formula; system; theory; remark; result
amorphous indium gallium zinc oxide with an atomic ratio of In:Ga:Zn = 2:1:3; "O atom (bonded to 1 In, 1 Ga and 1 Zn; 3.25 Å from the defect) at interstitial H (charge -1; as a hydroxyl; nearest metals Zn at 2.5 Å, Zn at 2.6 Å, In at 2.8 Å, Ga at 3.0 Å and In at 3.2 Å)"; LAK on r²SCAN geometries; "such values missed their lab check; a learned potential made the glass; it may ionize in a larger cell; metals trap two of the electrons, and in HSE06 such forms are almost never as stable as charge +1; includes a lasting rearrangement of the glass"; ¹⁷O QCC (C_Q) 4.74 MHz
amorphous Ga-Zn oxide (Ga:Zn = 5:1); "O atom (bonded to 2 Ga and 1 Zn; 3.07 Å from the defect) at an O vacancy with one H 2.1 Å away (charge -1; as H on metal; the missing O was bonded to 3 Ga; the metals nearest to the vacant site are Ga at 1.5 Å, Ga at 1.7 Å, Ga at 2.5 Å, Ga at 3.5 Å and Zn at 3.5 Å)"; HSE06 on r²SCAN geometries; "such values missed their lab check; a learned potential made the glass; metals trap two of the electrons"; ¹⁷O QCC (C_Q) 5.15 MHz
In-Ga-O in the amorphous phase (In:Ga at. ratio 1:5); "O atom (bonded to 3 Ga; 2.83 Å from the defect) at an O vacancy holding one H (charge -1; as H on metal; the missing O was bonded to 1 In and 2 Ga; nearest metals In at 1.8 Å, Ga at 2.0 Å, Ga at 2.2 Å, Ga at 3.3 Å and Ga at 3.5 Å)"; LAK on r²SCAN geometries; "such values missed their lab check; a learned potential made the glass; metals trap two of the electrons, and in HSE06 such forms are almost never as stable as charge +1"; ¹⁷O QCC (C_Q) 5.21 MHz
In-Zn-O in the amorphous phase (In:Zn at. ratio 1:5); "O atom (bonded to 4 Zn; 3.44 Å from the defect) at interstitial H (charge -1; as a hydroxyl; nearest metals Zn at 2.4 Å, Zn at 2.5 Å, Zn at 2.7 Å, Zn at 2.8 Å and Zn at 2.8 Å)"; DFT-r2SCAN; "such values missed their lab check; a learned potential made the glass; it may ionize in a larger cell; metals trap two of the electrons, and in HSE06 such forms are almost never as stable as charge +1"; "¹⁷O QCC (C_Q) -1.41 MHz; EFG asymmetry parameter η 0.65"
amorphous indium gallium zinc oxide with an atomic ratio of In:Ga:Zn = 1:1:4; "O atom (bonded to 1 Ga and 3 Zn; 3.29 Å from the defect) at interstitial H (charge +1; as a hydroxyl; nearest metals Zn at 2.3 Å, Ga at 2.6 Å, Ga at 2.7 Å, In at 2.9 Å and Zn at 2.9 Å)"; LAK on r²SCAN geometries; "such values missed their lab check; a learned potential made the glass"; ¹⁷O QCC (C_Q) -2.94 MHz
In-Ga-O in the amorphous phase (In:Ga at. ratio 1:2); O atom (bonded to 3 Ga at 1.84 to 2.00 Å), undefected host, quenched structure no. 5; DFT-r2SCAN; "such values missed their lab check; a learned potential made the glass"; "¹⁷O QCC (C_Q) 5.13 MHz; EFG asymmetry parameter η 0.27"
amorphous InGaZnO4 of low density (5.24 g/cm³); "O atom (bonded to 1 In, 1 Ga and 2 Zn; 3.11 Å from the defect) at an O vacancy holding one H (charge -1; as H on metal; the missing O was bonded to 2 In and 1 Zn; nearest metals In at 1.5 Å, In at 1.8 Å, Zn at 2.1 Å, Ga at 3.3 Å and Zn at 3.5 Å)"; HSE06 on r²SCAN geometries; "such values missed their lab check; a learned potential made the glass; it may ionize in a larger cell; metals trap two of the electrons, and in HSE06 such forms are almost never as stable as charge +1"; ¹⁷O QCC (C_Q) 1.72 MHz
amorphous indium gallium zinc oxide with an atomic ratio of In:Ga:Zn = 2:3:1; O atom (bonded to 1 In, 2 Ga and 1 Zn at 1.95 to 2.28 Å), undefected host, quenched structure no. 4; HSE06 on r²SCAN geometries; "such values missed their lab check; a learned potential made the glass"; ¹⁷O QCC (C_Q) -1.80 MHz